| Formula | Symmetry | System | Method | Remark | Result |
|---|---|---|---|---|---|
| orthorhombic Ti<sub>2</sub>HfSiO<sub>8</sub> | Cmm2 | (100) surface plane, film thickness 9.6 Å | rMS-RPBEl | doubtful: it includes the strain energy of another functional's geometry | surface energy 0.71 J/m² |
| Mg6LaSc | P4/mmm | Nb substituting for Sc, 1 in 4 | HSE06 hybrid DFT | doubtful: it includes the strain energy of another functional's geometry | substitution energy 1.89 eV |